| crystal | space group | system | method | result |
|---|---|---|---|---|
| trigonal W2Ta3TiN6 | P3m1, trigonal | P atom occupying a N lattice site (site 4 of 6), 16.7% P doping | WC | electronic DOS in a window of about ±0.4 eV centered on the Fermi energy 0.393 states/eV per atom; total spin magnetic moment of the cell 0.000 Bohr magnetons; largest local magnetic moment (spin contribution) 0.000 Bohr magnetons |
| MgZr4Cu | P4/mmm | Au substituting for Mg, 1 in 4 | r2SCAN+SOC | electronic DOS in a window of about ±0.4 eV centered on the Fermi energy 0.804 states/eV per atom |
| triclinic Pd7Sc3 | P-1, triclinic | Co atom occupying a Pd lattice site (site 4 of 4), site fraction 1/21 | DFT-r2SCAN | electronic DOS in a window of about ±0.4 eV centered on the Fermi energy 0.330 states/eV per atom; spin polarisation near the Fermi level -7.01 %; total spin magnetic moment of the cell 1.87 Bohr magnetons; largest local magnetic moment (spin contribution) 1.965 Bohr magnetons |
| orthorhombic Y3LaTe4 | Cmmm, orthorhombic | - | DFT-r2SCAN | electronic DOS in a window of about ±0.4 eV centered on the Fermi energy 0.612 states/eV per atom |
| monoclinic CuRh3 | C2/m, monoclinic | - | PBEsol+U | electronic DOS in a window of about ±0.4 eV centered on the Fermi energy 1.349 states/eV per atom |
| orthorhombic NiFeGe4 | Cmmm, orthorhombic | - | DFT-HSE06 | electronic DOS in a window of about ±0.4 eV centered on the Fermi energy 0.168 states/eV per atom; spin polarisation near the Fermi level 27.42 %; largest local magnetic moment (spin contribution) 1.575 Bohr magnetons |
| hexagonal MoW2Ta2N5 | P-6m2, hexagonal | - | DFT-PBEsol | electronic DOS in a window of about ±0.4 eV centered on the Fermi energy 0.371 states/eV per atom |
| MgLa2Cu2 | P4/mbm | neutral Cu vacancy, 30-atom cell | BEEF-vdW | electronic DOS in a window of about ±0.4 eV centered on the Fermi energy 1.004 states/eV per atom |